{"formula": "monoclinic Ag₄SnSiS₆", "sg": "Cm", "xc": "GAM", "remark": "doubtful: it includes the strain energy of another functional's geometry", "heat of formation [eV/atom]": -0.2}
{"formula": "rhombohedral Pd₂AuBi₄", "sg": "R3̄m", "xc": "mBEEF", "density of states within about 0.2 eV of the Fermi energy [states/eV per atom]": 0.376}
{"formula": "rhombohedral NaCl₃", "sg": "R3̄m", "case": "uniaxial strain ∥ [11̄00]: -0.5%", "xc": "MS1", "remark": "doubtful: the cells may differ in a second way, such as a distortion that only some of them made, so their differences needn't come from the stated change", "conduction-band effective mass [m₀]": 0.77}
{"formula": "Zr3GeP", "sg": "Cmcm", "xc": "PBEsol", "minimum optical phonon frequency ω_min at the Γ point (imaginary modes negative) [1/cm]": 85.04}